Computed values

HSE06 on r2SCAN geometries run on amorphous phase of In-Ga-Zn-O with 2:1:1 cation stoichiometry, Ga atom (neighbours O at 1.82, 1.85 and 1.92 Å; H at 1.61 Å; nearest metal Zn at 2.79 Å; 1.61 Å from the defect) at an O vacancy holding one H (charge +1; as H on metal; the missing O was bonded to 1 Ga and 2 Zn; nearest metals Ga at 1.9 Å, Zn at 2.0 Å, Zn at 2.8 Å, Zn at 3.0 Å and Zn at 3.3 Å) (remark: such values missed their lab check; a learned potential made the glass) finished: C_Q(⁷¹Ga) = 19.4 MHz, asymmetry parameter of the nuclear quadrupole interaction = 0.19
LAK on r2SCAN geometries run on amorphous In-Ga oxide (In:Ga = 1:2), Ga atom (bonded to 4 O; 3.30 Å from the defect) (the higher in coupling of 2 such) at an O vacancy (charge +2; the missing O was bonded to 4 Ga; nearest metals Ga at 2.1 Å, Ga at 2.1 Å, Ga at 2.1 Å, Ga at 2.2 Å and Ga at 3.3 Å) (remark: such values missed their lab check; a learned potential made the glass; the sign means little, as η is near 1) finished: C_Q(⁷¹Ga) = 8.2 MHz
r²SCAN run on low-density amorphous InGaZnO₄ (5.24 g/cm³), Ga atom (bonded to 3 O and 1 H; to 4 O without the defect; 1.84 Å from the defect) at an O vacancy holding one H (charge -1; as H on metal; the missing O was bonded to 2 Ga and 1 Zn; nearest metals Ga at 1.8 Å, Ga at 1.9 Å, Zn at 2.4 Å, Zn at 3.1 Å and Zn at 3.3 Å) (remark: such values missed their lab check; a learned potential made the glass; metals trap two of the electrons, and in HSE06 such forms are almost never as stable as charge +1) finished: C_Q(⁷¹Ga) = 38.0 MHz, asymmetry parameter of the nuclear quadrupole interaction = 0.49
HSE06 on r2SCAN geometries run on amorphous phase of In-Ga-Zn-O with 1:3:2 cation stoichiometry, Ga atom (bonded to 4 O; 2.38 Å from the defect) at an O vacancy (charge +2; the missing O was bonded to 2 In and 1 Ga; nearest metals Ga at 2.0 Å, Ga at 2.4 Å, In at 2.4 Å, In at 3.0 Å and Ga at 3.0 Å) (remark: such values missed their lab check; a learned potential made the glass; includes a lasting rearrangement of the glass) finished: C_Q(⁷¹Ga) = 21.5 MHz
r²SCAN run on amorphous In-Ga oxide (In:Ga = 1:5), Ga atom (bonded to 4 O; to 5 O without the defect; 3.39 Å from the defect) at an O vacancy (charge +2; the missing O was bonded to 2 In and 2 Ga; nearest metals Ga at 2.0 Å, In at 2.4 Å, In at 3.0 Å, Ga at 3.1 Å and In at 3.3 Å) (remark: such values missed their lab check; a learned potential made the glass; includes a lasting rearrangement of the glass) finished: C_Q(⁷¹Ga) = 22.4 MHz, asymmetry parameter of the nuclear quadrupole interaction = 0.72
HSE06 on r2SCAN geometries run on amorphous In-Ga-Zn oxide (In:Ga:Zn = 1:1:4), Ga atom (neighbours O at 1.83, 1.84 and 1.84 Å; H at 1.65 Å; nearest metal Zn at 2.88 Å; 1.65 Å from the defect) at an O vacancy holding one H (charge -1; as H on metal; the missing O was bonded to 1 Ga and 2 Zn; nearest metals Ga at 1.9 Å, Zn at 2.0 Å, Zn at 2.5 Å, Zn at 3.5 Å and Zn at 3.6 Å) (remark: such values missed their lab check; a learned potential made the glass; metals trap two of the electrons, and in HSE06 such forms are almost never as stable as charge +1; includes a lasting rearrangement of the glass) finished: C_Q(⁷¹Ga) = 13.0 MHz, asymmetry parameter of the nuclear quadrupole interaction = 0.82
HSE06 on r2SCAN geometries run on Ga₂O₃ in the amorphous phase, Ga atom (bonded to 5 O at 1.87 to 2.06 Å), defect-free, melt-quenched sample 3 (remark: such values missed their lab check; a learned potential made the glass) finished: C_Q(⁷¹Ga) = 10.9 MHz
LAK on r2SCAN geometries run on a-GaZnO (Ga:Zn = 1:5), Ga atom (bonded to 4 O; 3.23 Å from the defect) at an O vacancy (charge +2; the missing O was bonded to 1 Ga and 2 Zn; nearest metals Zn at 2.0 Å, Ga at 2.0 Å, Zn at 2.5 Å, Zn at 3.2 Å and Ga at 3.2 Å) (remark: such values missed their lab check; a learned potential made the glass) finished: C_Q(⁷¹Ga) = 25.9 MHz
LAK on r2SCAN geometries run on amorphous phase of In-Ga-Zn-O with 1:2:1 cation stoichiometry, Ga atom (bonded to 4 O; 2.85 Å from the defect) at interstitial H (charge -1; as H on metal; nearest metals Zn at 1.6 Å, In at 1.9 Å, Ga at 2.8 Å, In at 2.9 Å and In at 2.9 Å) (remark: such values missed their lab check; a learned potential made the glass; usually not the lowest form at this charge) finished: C_Q(⁷¹Ga) = 10.1 MHz
LAK on r2SCAN geometries run on amorphous phase of In-Ga-Zn-O with 4:2:3 cation stoichiometry, Ga atom (neighbours O at 1.82, 1.87 and 1.89 Å; H at 1.58 Å; nearest metal Zn at 3.20 Å; 1.58 Å from the defect) at an O vacancy holding one H (charge -1; as H on metal; the missing O was bonded to 1 In, 1 Ga and 2 Zn; nearest metals In at 1.4 Å, In at 2.1 Å, In at 2.1 Å, Zn at 3.0 Å and Ga at 3.4 Å) (remark: such values missed their lab check; a learned potential made the glass; metals trap two of the electrons, and in HSE06 such forms are almost never as stable as charge +1) finished: C_Q(⁷¹Ga) = 17.3 MHz, asymmetry parameter of the nuclear quadrupole interaction = 0.66
r²SCAN run on a-InGaO (In:Ga = 1:1), Ga atom (bonded to 5 O; 2.72 Å from the defect) at an O vacancy holding two H (charge +2; as one H on metal and a hydroxyl; the missing O was bonded to 1 In and 2 Ga; nearest metals Ga at 1.6 Å, In at 2.1 Å, Ga at 2.7 Å, Ga at 3.0 Å and In at 3.2 Å) (remark: such values missed their lab check; a learned potential made the glass) finished: C_Q(⁷¹Ga) = -7.7 MHz, asymmetry parameter of the nuclear quadrupole interaction = 0.48
HSE06 on r2SCAN geometries run on a-GaZnO (Ga:Zn = 5:1), Ga atom (bonded to 4 O; 3.76 Å from the defect) at interstitial H (charge -1; as H on metal; nearest metals Ga at 1.7 Å, Ga at 2.0 Å, Ga at 2.5 Å, Zn at 2.9 Å and Ga at 3.1 Å) (remark: such values missed their lab check; a learned potential made the glass; usually not the lowest form at this charge) finished: C_Q(⁷¹Ga) = -15.1 MHz
LAK on r2SCAN geometries run on amorphous In-Ga-Zn oxide (In:Ga:Zn = 1:4:1), Ga atom (bonded to 5 O at 1.85 to 2.04 Å), defect-free, quenched sample 2 (remark: such values missed their lab check; a learned potential made the glass) finished: C_Q(⁷¹Ga) = -8.9 MHz
LAK on r2SCAN geometries run on amorphous phase of In-Ga-Zn-O with 2:1:2 cation stoichiometry, Ga atom (neighbours O at 1.81, 1.83 and 1.86 Å; H at 1.66 Å; nearest metal Zn at 3.02 Å; 1.63 Å from the defect) at an O vacancy holding one H (charge +1; as H on metal; the missing O was bonded to 1 In, 1 Ga and 1 Zn; nearest metals Ga at 1.6 Å, Zn at 2.0 Å, In at 2.4 Å, Zn at 3.5 Å and Zn at 3.7 Å) (remark: such values missed their lab check; a learned potential made the glass; the sign means little, as η is near 1) finished: C_Q(⁷¹Ga) = -13.4 MHz, asymmetry parameter of the nuclear quadrupole interaction = 0.94
HSE06 on r2SCAN geometries run on amorphous phase of In-Ga-Zn-O with 2:3:1 cation stoichiometry, Ga atom (bonded to 4 O; 3.63 Å from the defect) at interstitial H (charge -1; as H on metal; nearest metals Ga at 1.6 Å, Zn at 1.7 Å, Ga at 2.5 Å, Ga at 3.0 Å and In at 3.0 Å) (remark: such values missed their lab check; a learned potential made the glass; usually not the lowest form at this charge; includes a lasting rearrangement of the glass) finished: C_Q(⁷¹Ga) = -14.1 MHz
HSE06 on r2SCAN geometries run on amorphous In-Ga-Zn oxide (In:Ga:Zn = 2:2:1), Ga atom (bonded to 5 O at 1.86 to 2.13 Å) (the higher in coupling of 2 such), defect-free, quenched sample 5 (remark: such values missed their lab check; a learned potential made the glass) finished: C_Q(⁷¹Ga) = 12.6 MHz